First-principles data

Q: What does HSE06 give for a neutral missing tin atom (site 3 of 3) in Ge4Sn3 in P-1 (supercell size: 28 atoms, chemical potential limit: Ge-rich) (remark: doubtful: it includes the strain energy of another functional's geometry)?
A: The energy of formation is 2.63 eV.

Q: What does HSE06 give for a neutral missing lanthanum atom in La2MnNZn in P4/mmm (30 atoms per supercell, pure elements as reference) (remark: doubtful: it includes the strain energy of another functional's geometry)?
A: The energy of formation is 3.17 eV.